{"formula": "Ta₄TiSc₃C₈", "sg": "#166", "xc": "r2SCAN", "density [g/cm³]": 9.12, "formation energy with respect to competing phases [meV atom⁻¹]": 6, "cohesion energy [eV atom⁻¹]": 7.69, "density of states at the Fermi level [per eV per atom]": 0.16}
{"formula": "LiAl5O2N4", "sg": "P2/m", "xc": "r2SCAN", "density [g/cm³]": 2.97, "cohesion energy [eV atom⁻¹]": 5.72}
{"formula": "SnHPO₃ (stannous phosphite)", "sg": "#146", "xc": "r2SCAN", "density [g/cm³]": 3.20, "formation energy with respect to competing phases [meV atom⁻¹]": 42, "cohesion energy [eV atom⁻¹]": 4.51}
{"formula": "NiCu2Sn3", "sg": "P63/mmc", "xc": "r2SCAN", "density [g/cm³]": 8.35, "formation energy with respect to competing phases [meV atom⁻¹]": 11, "cohesion energy [eV atom⁻¹]": 3.75, "density of states at the Fermi level [per eV per atom]": 0.33}